{"compound": "SiC", "space_group": "P63mc", "system": "Ta on Si's site at the C core of the basal 90° Shockley partial, 4H polytype, Burgers vector 1/3⟨1-100⟩, line along ⟨11-20⟩, glide plane (0001), core structure: glide set, with the double-period reconstruction, one defect per 12.3 Å of line", "method": "r²SCAN", "remark": "not checked against measurements; an electronic state is unsure", "transition level above the bulk valence band (+1/-1, at the core) [eV]": 1.10, "transition level above the bulk valence band (+1/0, in the bulk) [eV]": 2.18}